Computed values

Ti5Co6In in Cmmm by r²SCAN => modulus of elasticity in shear 95 GPa, modulus of elasticity in tension 238 GPa
TlGaSe3 in P21/c by r²SCAN+rVV10 => modulus of elasticity in shear 7 GPa, modulus of elasticity in tension 18 GPa
Ba3Cu2O5 in Immm by r²SCAN+U => modulus of elasticity in shear 47 GPa, modulus of elasticity in tension 121 GPa
potassium mercury tin telluride (K2HgSnTe4) in I-42m, no. 121 by r²SCAN+rVV10 => modulus of elasticity in shear 13 GPa, modulus of elasticity in tension 32 GPa
neodymium gallium antimonide (NdGaSb2) in I-42d, no. 122 by r²SCAN+rVV10 => modulus of elasticity in shear 38 GPa, modulus of elasticity in tension 97 GPa
ZrNi2Zn3 intermetallic in P6/mmm, no. 191 by r²SCAN+rVV10 => modulus of elasticity in shear 70 GPa, modulus of elasticity in tension 182 GPa
C2GaGeV4 in P-6m2, no. 187 by r²SCAN => modulus of elasticity in shear 123 GPa, modulus of elasticity in tension 305 GPa
GeSi3Te4 in R3m by r²SCAN+rVV10 => modulus of elasticity in shear 35 GPa, modulus of elasticity in tension 82 GPa
scandium osmium germanide (ScOsGe) in P-62m, no. 189 by r²SCAN => modulus of elasticity in shear 100 GPa, modulus of elasticity in tension 253 GPa
KBaGa intermetallic in P-3m1, no. 164 by GGA-PBEsol => modulus of elasticity in shear 5 GPa, modulus of elasticity in tension 14 GPa
BeGeN2 in I-42d, no. 122 by r²SCAN+U => modulus of elasticity in shear 155 GPa, modulus of elasticity in tension 373 GPa
Hf3Co8Zn intermetallic in R3m, no. 160 by r²SCAN => modulus of elasticity in shear 48 GPa, modulus of elasticity in tension 132 GPa
CaO6RuSrY in P2_1, no. 4 by r²SCAN => modulus of elasticity in shear 73 GPa, modulus of elasticity in tension 188 GPa
C3Hf2OZr2 in R-3m, no. 166 by r²SCAN => modulus of elasticity in shear 159 GPa, modulus of elasticity in tension 386 GPa
Ag2CdSSe3Sn in Cm, no. 8 by r²SCAN => modulus of elasticity in shear 13 GPa, modulus of elasticity in tension 37 GPa
Ca2LaSi4 in Immm by r²SCAN => modulus of elasticity in shear 50 GPa, modulus of elasticity in tension 121 GPa
MgCd2O3 in Cmc21 by r²SCAN => modulus of elasticity in shear 25 GPa, modulus of elasticity in tension 71 GPa
rubidium barium bismuth oxide (RbBa2Bi2O7) in I4mm, no. 107 by r²SCAN => modulus of elasticity in shear 47 GPa, modulus of elasticity in tension 121 GPa
SnGeO3 in R-3 by r²SCAN+rVV10 => modulus of elasticity in shear 34 GPa, modulus of elasticity in tension 83 GPa
lutetium scandate in P6_3cm, no. 185 by r²SCAN => modulus of elasticity in shear 77 GPa, modulus of elasticity in tension 200 GPa
BaMgZn2 intermetallic in Pnma, no. 62 by r²SCAN => modulus of elasticity in shear 15 GPa, modulus of elasticity in tension 38 GPa
high-temperature clinopyroxene CrLiO6Si2 by r²SCAN+U => modulus of elasticity in shear 79 GPa, modulus of elasticity in tension 198 GPa
TiV2O4 in Cmmm by r²SCAN+U => modulus of elasticity in shear 81 GPa, modulus of elasticity in tension 200 GPa
V3W5 in R-3m by r²SCAN => modulus of elasticity in shear 100 GPa, modulus of elasticity in tension 268 GPa